DFT results

Task: estimate the DFT (r2SCAN) result for a (001) slab of Ho2WO6 (P2/c, monoclinic).
Answer: surface energy 1.21 J/m²

Task: estimate the r2SCAN+rVV10 result for tetragonal Sr2ZnMoO6.
Answer: formation energy -2.65 eV per atom